Relaxed structures from a DFT study of an In vacancy near the interface of Al2O3 on cation-terminated In0.5Ga0.5As(001)

They can include metastable forms and reference structures, such as a clean host or a free molecule. Learned potentials proposed many of the starting structures, and made any amorphous part.

A periodic cell (Al116As96Ga56H4In55O196, charge +1), relaxed in HSE06:
523
Lattice="11.849 11.7451 0 -11.849 11.7451 0 0.4268 0.5867 31.418" pbc="T T T"
In -5.317 5.651 0.026
In -5.324 17.375 0.029
Ga -2.751 3.129 0.07
O -3.962 10.579 0.123
O 7.88 10.577 0.129
In -11.32 11.851 0.091
In 0.502 11.859 0.055
Ga -2.746 14.875 0.099
Ga 2.685 3.312 0.244
Ga 2.671 15.082 0.227
In -0.416 6.61 0.269
In -0.396 18.34 0.275
In -5.683 11.789 0.47
In 6.164 11.803 0.459
Ga 2.936 9.172 0.838
Ga -2.862 9.268 0.836
Ga 8.981 9.262 0.839
Ga -8.878 9.166 0.866
As 4.413 4.741 1.544
As 4.423 16.504 1.528
As -1.561 4.705 1.656
As -4.169 13.53 1.687
As 7.675 13.553 1.663
As -1.57 16.456 1.675
As -4.28 7.46 1.771
As 1.571 7.468 1.821
As 1.709 13.425 1.813
As -4.303 19.197 1.769
As 1.596 19.208 1.837
As -1.276 10.77 1.877
As 10.576 10.764 1.873
As -10.121 13.419 1.855
As 4.455 10.629 2.005
As -7.357 10.611 2.054
In 0.086 3.236 3.133
In -5.887 15.002 3.084
In 0.085 14.966 3.123
In 5.973 15.036 3.077
Ga 3.127 6.093 3.207
Ga 9.062 12.11 3.22
Ga 3.179 17.848 3.222
Ga -2.913 6.067 3.255
In -5.769 8.959 3.341
In 6.018 8.966 3.29
In 0.112 9.113 3.3
Ga -2.781 12.085 3.259
Ga -2.933 17.819 3.267
In 0.123 20.854 3.301
Ga -8.794 12.086 3.418
Ga 3.057 12.124 3.374
As 7.672 10.535 4.619
As 1.728 16.396 4.629
As -1.492 1.837 4.718
As -4.272 4.632 4.716
As 1.716 4.656 4.678
As -1.496 7.573 4.69
As -4.113 10.504 4.727
As -7.336 13.543 4.742
As -1.494 13.578 4.74
As 4.509 13.569 4.712
As -4.301 16.361 4.712
As -1.515 19.331 4.68
As -7.399 7.575 4.809
As 4.348 7.609 4.76
As -10.116 10.519 4.796
As 1.723 10.569 4.752
In 0.077 0.285 6.144
Ga 8.99 9.081 6.143
In -5.764 11.978 6.146
In 6.096 12.017 6.105
Ga 3.105 15.013 6.148
In 0.133 17.883 6.108
Ga -2.875 3.225 6.203
Ga 3.075 3.213 6.179
In 0.112 6.144 6.166
In 6 6.138 6.168
Ga -8.762 9.066 6.246
Ga 3.067 9.162 6.221
In 0.138 12.082 6.153
Ga -2.889 14.968 6.209
In -5.708 6.156 6.278
Ga -2.783 9.006 6.252
As 7.601 7.627 7.614
As 4.487 10.594 7.623
As 10.338 10.556 7.619
As -10.122 13.441 7.613
As 1.717 13.56 7.612
As -1.493 16.456 7.616
As 1.681 19.34 7.65
As -1.452 4.658 7.656
As 4.387 4.71 7.654
As 1.621 7.748 7.694
As -7.354 10.532 7.66
As -1.314 10.496 7.712
As -4.198 13.433 7.67
As 7.631 13.47 7.653
As 4.45 16.45 7.659
As -4.025 7.543 7.834
Ga 3.08 12.068 9.021
In 0.138 3.147 9.08
Ga 3 6.155 9.138
In -5.792 9.01 9.105
In 6.014 9.079 9.109
Ga -8.769 11.99 9.098
Ga 8.994 12.006 9.123
In 6.026 14.945 9.098
In -5.833 14.957 9.094
In 0.096 14.995 9.09
Ga -2.862 17.919 9.08
Ga 3.057 17.889 9.108
In 0.069 20.823 9.084
As 0.086 9.022 9.19
Ga -2.777 12.005 9.155
Ga -2.536 6.077 9.403
As 1.624 10.53 10.397
As -10.19 10.551 10.547
As -4.24 16.458 10.543
As -4.215 4.658 10.588
As 1.569 4.752 10.565
As 4.405 7.599 10.562
As 7.611 10.531 10.577
As -4.252 10.564 10.569
As -7.471 13.532 10.554
As -1.488 13.531 10.589
As 4.403 13.49 10.567
As 10.347 13.483 10.587
As 1.669 16.461 10.576
As 4.425 19.336 10.582
As -1.506 19.355 10.577
In -0.443 6.254 11.535
Ga 2.897 8.983 11.948
Ga 2.97 3.277 11.991
Ga 8.953 9.042 12.044
In 0.078 12.002 12.001
In 6.009 12.012 12.015
In -5.845 12.113 12.031
Ga -2.878 15.021 12.03
Ga 3.027 14.977 12.002
In 6.028 17.865 12.041
Ga 2.998 20.799 11.982
In 6.025 6.159 12.058
In 11.921 11.999 12.061
Ga 8.95 14.938 12.074
In 0.087 17.914 12.082
Ga -3.199 9.365 12.387
As 1.39 7.535 13.293
As 4.305 10.488 13.31
As -7.464 10.539 13.357
As 1.63 1.827 13.47
As -1.509 4.706 13.47
As 4.373 4.688 13.46
As 10.31 10.492 13.501
As 1.639 13.538 13.457
As 7.581 13.501 13.502
As -4.248 13.595 13.494
As -1.497 16.424 13.548
As 4.413 16.401 13.494
As -4.24 7.552 13.607
As -1.501 10.574 13.572
As -4.223 19.335 13.574
As 1.663 19.399 13.559
Ga 2.903 6.142 14.815
Ga -8.795 12.044 14.763
Ga 3.049 12.006 14.761
In 5.932 9.148 14.85
In -5.906 9.171 14.913
Ga 8.966 12.02 14.906
Ga -2.889 12.124 14.95
Ga 3.047 17.868 14.941
In 0.054 3.272 15.036
In -0.026 8.939 15.024
In 5.959 14.928 15.004
In -5.924 14.986 14.996
Ga -2.803 6.037 15.095
In 0.079 14.979 15.07
Ga -2.852 17.829 15.082
In -0.05 20.752 15.063
As -10.266 10.723 16.216
As 1.552 10.7 16.199
As 4.41 7.571 16.29
As -4.409 10.782 16.314
As 7.408 10.751 16.296
As -7.343 13.241 16.331
As 4.495 13.21 16.331
As 10.353 13.377 16.45
As 4.491 19.317 16.387
As 1.728 4.72 16.462
As -1.487 13.408 16.516
As -4.255 16.317 16.525
As 7.621 16.288 16.527
As 1.757 16.448 16.486
As -1.462 7.45 16.682
As -1.47 19.196 16.679
Ga 2.872 9.069 17.398
Ga 2.887 20.817 17.41
Ga -3.093 9.123 17.498
Ga 8.723 9.101 17.484
Ga -8.786 14.675 17.627
Ga 3.071 14.652 17.638
In -5.433 6.456 17.802
In 6.326 6.476 17.767
In 0.392 0.538 17.991
In 0.399 12.255 18.015
Ga -3.016 14.616 18.025
Ga 8.86 14.564 18.004
O 1.52 8.01 18.16
O 1.526 19.755 18.155
In 0.501 6.196 18.311
In 6.085 12.134 18.288
In -5.764 12.158 18.296
In 0.49 17.945 18.307
O -4.473 8.175 18.385
O 7.329 8.167 18.369
O 1.614 2.148 18.577
O 1.617 13.872 18.585
O 7.848 13.232 18.923
O -4.002 13.256 18.931
O -7.519 15.089 18.943
O 4.342 15.082 18.943
H -2.222 3.711 19.02
H -2.263 15.522 19.039
O -9.011 10.022 19.089
O 2.829 10.026 19.079
O 8.755 10.142 19.106
O -3.083 10.167 19.116
O 3.373 6.026 19.515
O 3.391 17.77 19.511
Al 1.374 8.991 19.596
O -7.495 12.457 19.598
O 4.354 12.454 19.596
Al 1.377 20.736 19.595
O -6.096 10.273 19.672
O 5.741 10.264 19.672
O 0.734 4.632 19.762
Al 4.581 4.843 19.794
Al -4.611 9.305 19.761
Al 7.223 9.293 19.75
O 0.74 16.376 19.758
Al 4.594 16.584 19.792
O -5.788 17.593 19.768
O 6.082 17.58 19.784
O -0.317 9.354 19.852
O -0.193 11.781 19.933
O 11.648 11.781 19.904
O -0.314 21.098 19.852
Al 1.172 2.968 20.076
Al -1.639 10.645 20.132
Al 10.203 10.636 20.114
Al -7.787 10.797 20.145
Al 4.054 10.796 20.141
Al 1.173 14.71 20.074
O -0.035 6.967 20.463
O -0.038 18.709 20.458
Al -7.452 14.001 20.583
Al 4.403 13.997 20.58
Al 8.038 13.222 20.749
O -0.356 2.503 20.828
Al -3.812 13.228 20.757
O -0.36 14.254 20.82
O 2.298 8.328 20.948
O -5.551 13.96 20.901
O 6.303 13.957 20.895
O 2.298 20.068 20.947
Al 3.118 6.816 21.002
Al 3.125 18.559 20.996
O 2.623 2.94 21.089
O -2.253 12.237 21.116
O 9.597 12.23 21.103
O 2.626 14.683 21.087
Al 0.48 5.522 21.247
O -4.63 8.211 21.19
O 7.217 8.207 21.184
Al 0.483 17.266 21.243
Al 6.221 6.711 21.344
Al -0.811 8.346 21.338
Al -0.812 20.091 21.336
Al -5.622 6.711 21.355
O -2.236 9.531 21.399
O -7.072 15.774 21.375
O 4.781 15.77 21.375
O -2.236 21.278 21.395
O -3.252 14.845 21.501
O 8.601 14.84 21.497
Al -0.4 12.597 21.628
Al 11.454 12.581 21.604
O -8.631 10.627 21.792
O 3.215 10.629 21.791
O -4.476 11.941 21.928
O 7.378 11.938 21.925
Al -1.524 15.036 21.945
Al -5.11 15.437 21.912
Al 6.745 15.432 21.908
Al -1.523 3.285 21.951
O 2.143 5.664 21.991
O 4.578 6.928 21.979
O 2.147 17.41 21.985
O 4.581 18.673 21.979
O -0.862 4.913 22.232
O -7.514 12.944 22.171
O 4.34 12.941 22.17
O -0.86 16.66 22.233
O -4.89 17.188 22.345
O 6.966 17.183 22.349
Al 3.094 4.089 22.439
O -10.574 12.674 22.378
O 1.277 12.675 22.383
Al 3.097 15.833 22.434
O -1.919 7.392 22.469
Al -3.323 8.55 22.489
O 0.372 9.047 22.523
Al 2.188 9.255 22.467
O -1.922 19.139 22.464
Al -3.326 20.296 22.485
O 0.373 20.787 22.523
Al 2.189 20.998 22.465
Al -5.835 12.842 22.618
Al 6.018 12.836 22.615
Al -2.838 11.498 22.807
Al 9.019 11.491 22.797
Al -8.951 12.112 22.816
Al 2.902 12.114 22.814
O -0.952 11.435 23.011
O 10.905 11.432 22.993
O -0.809 14.066 23.248
O -0.81 2.335 23.267
O -5.292 14.444 23.359
O 6.564 14.437 23.353
Al -1.534 6.034 23.493
Al -1.539 17.784 23.49
O 1.639 3.748 23.611
O 2.917 8.102 23.625
O 1.636 15.496 23.604
O 2.919 19.849 23.625
O 4.189 4.761 23.693
O -3.266 9.961 23.656
O 8.588 9.96 23.654
O 4.187 16.506 23.691
Al 1.057 2.064 23.782
Al 3.843 6.566 23.802
O -4.213 7.686 23.83
O 7.636 7.691 23.827
Al -0.009 10.224 23.808
Al 1.07 13.81 23.785
Al 3.839 18.31 23.796
Al -0.009 21.968 23.803
Al -4.529 5.983 24.035
O -2.972 12.908 23.956
O 8.889 12.895 23.953
Al -4.542 17.736 24.035
O 1.825 10.33 24.058
O 1.824 22.074 24.056
O -2.861 5.176 24.243
O -2.869 16.929 24.238
O -0.06 6.359 24.441
O -5.642 12.213 24.384
O 6.214 12.208 24.382
O -9.024 13.027 24.357
O 2.83 13.034 24.355
O -0.066 18.111 24.439
Al -4.477 13.525 24.599
Al 7.384 13.516 24.587
Al 1.22 5.109 24.73
O 5.312 6.817 24.737
Al 1.214 16.859 24.72
O 5.305 18.558 24.734
Al -1.507 13.437 24.908
Al 10.339 13.439 24.921
Al -3.638 8.944 25.089
Al 8.211 8.945 25.089
Al 2.435 8.979 25.086
Al 2.433 20.722 25.087
O 0.27 1.458 25.235
O -0.789 9.561 25.234
O 0.271 13.212 25.232
Al -6.783 16.41 25.242
Al 5.066 16.425 25.24
O -5.022 16.536 25.238
O 6.828 16.539 25.241
O 2.659 17.691 25.241
O -0.79 21.311 25.232
O 2.667 5.94 25.252
O -5.46 9.554 25.394
O 6.392 9.555 25.405
O -2.338 7.569 25.545
O -2.342 19.316 25.549
Al -3.285 4.148 25.723
Al -0.411 7.773 25.7
Al -3.285 15.897 25.714
Al -0.415 19.522 25.701
O -1.578 3.369 25.81
O -1.582 15.115 25.786
Al -6.42 8.166 25.885
Al 5.433 8.166 25.898
Al -5.733 11.235 25.864
Al 6.123 11.239 25.87
Al -8.123 13.216 25.88
Al 3.727 13.227 25.88
O 7.876 14.266 26.041
O -7.2 14.785 25.966
O 4.644 14.799 25.967
O -3.981 14.272 26.059
O 1.281 8.316 26.206
O 3.761 8.767 26.206
O 1.278 20.069 26.21
O 3.759 20.506 26.207
O 1.068 4.312 26.315
O -2.064 12.255 26.284
O 9.785 12.258 26.299
O 1.06 16.066 26.304
O -7.234 11.824 26.546
O 4.624 11.841 26.549
O -3.219 9.707 26.681
O 8.635 9.706 26.684
Al -1.526 10.514 26.692
Al 10.323 10.515 26.693
Al 0.777 1.054 26.834
Al 0.771 12.808 26.836
O 4.562 5.366 26.907
O 4.552 17.128 26.903
Al 2.652 5.113 27.02
Al -2.443 6.662 27.05
Al 2.645 16.865 27.007
Al -0.388 3.668 27.103
O -0.68 6.575 27.052
O -5.256 7.49 27.086
O 6.606 7.476 27.085
O 0.279 11.19 27.057
O -9.421 13.239 27.122
O 2.426 13.243 27.119
Al -0.399 15.423 27.089
O -0.682 18.328 27.054
Al -2.445 18.409 27.055
O 0.283 22.929 27.063
O -4.865 12.063 27.216
O 6.99 12.063 27.227
O -3.12 5.068 27.255
O -3.103 16.802 27.256
Al -3.354 13.038 27.372
Al 8.493 13.057 27.389
Al 2.635 8.105 27.586
Al 2.639 19.852 27.591
Al -6.967 15.418 27.733
Al 4.87 15.438 27.733
O -0.254 2.069 27.884
O -0.262 13.829 27.872
O 1.953 6.463 27.981
Al -4.185 8.85 28.023
Al 7.673 8.85 28.028
O 1.954 18.212 27.975
Al 5.63 6.337 28.125
Al 5.614 18.102 28.13
O 3.132 3.817 28.21
O -0.991 9.467 28.208
O 3.12 15.573 28.2
O -0.986 21.205 28.208
Al 0.294 6.213 28.443
O 4.2 7.573 28.394
O -5.749 9.727 28.447
Al -6.401 12.127 28.358
Al 5.451 12.154 28.357
Al 0.296 17.963 28.442
O 4.196 19.329 28.413
O -2.954 7.479 28.458
O 6.109 9.701 28.455
O -6.908 13.852 28.476
O 4.936 13.873 28.479
O -3.032 14.428 28.531
O 8.722 14.447 28.529
O -5.557 16.367 28.473
O 6.263 16.397 28.487
O -2.953 19.22 28.47
Al 0.399 10.429 28.609
Al 0.414 22.151 28.604
O -0.061 4.501 28.693
O 1.997 9.544 28.674
Al 3.106 13.72 28.748
Al -3.817 15.975 28.723
Al 7.999 16.001 28.723
O -0.071 16.254 28.682
O 2.007 21.279 28.692
O -2.587 12.074 28.835
Al -8.737 13.706 28.754
O 9.282 12.099 28.86
O -8.103 11.911 29.145
O 3.749 11.924 29.141
Al -1.249 13.159 29.227
Al 10.673 13.099 29.255
Al -1.826 8.485 29.447
Al -6.617 8.583 29.427
Al 5.226 8.564 29.424
O -3.374 9.517 29.503
O 8.493 9.529 29.499
Al -1.82 20.228 29.456
O -0.375 7.194 29.677
Al 3.064 10.489 29.744
O -0.059 11.782 29.718
O -0.362 18.943 29.683
O -0.017 23.489 29.737
O -5.642 7.131 29.757
O 6.191 7.102 29.762
Al -8.783 10.484 29.77
Al -3.758 11.168 29.776
Al 8.1 11.177 29.779
O -5.308 12.045 29.846
O 6.544 12.046 29.839
O 1.754 2.131 29.928
O 1.751 13.894 29.92
Al 0.668 3.535 30.024
Al 0.657 15.291 30.014
O -3.524 4.771 30.448
O -3.525 16.487 30.454
O -0.934 2.671 30.558
O -7.625 9.394 30.589
O 4.205 9.386 30.571
O -0.941 14.433 30.564
H -7.681 15.012 30.698
H 4.159 15.053 30.678
O 1.51 4.637 31.085
O 1.494 16.408 31.07
O -1.383 8.796 31.177
O 2.174 10.79 31.232
O -1.389 20.522 31.192
O -9.643 10.792 31.271
